compound & symmetry & system & theory & remark & magnetic ions' share of the states at the poorer edge of the gap by DMFT, taken as 0 if there is no gap or a wide band sets it [%] \\
\hline
Ba2SmCu4O8 & Cmmm & double counting: following, kelvin: 600 & r2SCAN+DMFT at 600 K & 4f levels left out & 0.00 \\